Computed values

r²SCAN gives Sc2Ti3O9 (Cc) a bulk modulus of 196 GPa.